Calculated properties

1. Ca3CdO4 in P4/nmm, O vacancy: the study of a defect in HSE06 (on r2SCAN+rVV10's structures) (remark: with the atoms held) depth of the defect donor level from the conduction band edge (HSE06 hybrid functional) 0.32 eV, depth of the deepest anion vacancy level from the nearest band edge (HSE06) 0.50 eV